Simulation summary

r2SCAN+rVV10 run on Os monomer on Os(0001) finished: distance to the nearest Os atom (at the easiest hop's saddle) = 2.35 Å, height above the clean surface's outermost atom (at the easiest hop's saddle) = 1.84 Å, Bader charge (at the easiest hop's saddle) = -0.11 e, magnitude of its Hirshfeld spin moment (at the easiest hop's saddle) = 1.42 μB